DFT results

CuS2SeSnY (Cmcm, no. 63) was studied in HSE06 with spin–orbit coupling, where its ni at 900 K equals 8.1e+15 per cm³.
BaMg2Sb2 (P-3m1, no. 164) was studied in HSE06 with spin–orbit coupling, where its ni at 600 K equals 8e+14 per cm³ and its ni at 900 K equals 6.7e+16 per cm³.